DFT results

r2SCAN+SOC run on orthorhombic InTi2(001) (Cmcm), 12.0 Å film finished: work function = 4.4 eV
PBEsol run on NiAgCu2 (R3m), (11-20) surface, 5.2 Å film finished: mean nearest-neighbour distance = 2.434 angstrom, slab thickness d between the centres of the outermost atoms = 4.492 angstrom, minimum interatomic distance = 2.310 angstrom